At the r2SCAN+rVV10 level, W-site Sc in free-standing 2H-WS<sub>2</sub> single layer (remark: a further charge may be stable) shows a most stable charge with Fermi level in mid gap of -1 e.
According to r2SCAN+rVV10, K adsorbed on free-standing monolayer 1T-HfS<sub>2</sub> has a most stable charge with Fermi level in mid gap of 1 e.
According to dielectric-dependent range-separated hybrid r2SCAN, tungsten atom replacing molybdenum next to a missing selenium atom in a free-standing 2H-MoSe<sub>2</sub> monolayer has a most stable charge with Fermi level in mid gap of 0.00 e, a highest stable charge of 0.00 e and a lowest stable charge of -1 e.
According to rev-vdW-DF2, H adsorbed on free-standing monolayer 1T-SnS<sub>2</sub> has a most stable charge with Fermi level in mid gap of 1 e.
At the r2SCAN+rVV10 level, interstitial Se inside the layer in free-standing monolayer WSe2 (2H) under 2% biaxial compression shows a most stable charge with Fermi level in mid gap of 0.00 e.
At the dielectric-dependent range-separated hybrid r2SCAN level, vanadium on B's site in free-standing monolayer h-BN shows a most stable charge with Fermi level in mid gap of 0.00 e, a highest stable charge of 1 e and a lowest stable charge of -1 e.
At the DFT-HSE06 level, a single Pt atom adsorbed on a suspended 2H-MoS<sub>2</sub> monolayer (remark: a charge is only barely stable) shows a most stable charge with Fermi level in mid gap of 0.00 e, a highest stable charge of 1 e and a lowest stable charge of 0.00 e.
According to r2SCAN+rVV10, a single H atom adsorbed on a suspended 2H-MoTe<sub>2</sub> monolayer has a most stable charge with Fermi level in mid gap of 1 e.
According to dielectric-dependent range-separated hybrid r2SCAN, O substituting for Te in free-standing monolayer GaTe has a most stable charge with Fermi level in mid gap of 0.00 e, a highest stable charge of 0.00 e and a lowest stable charge of -1 e.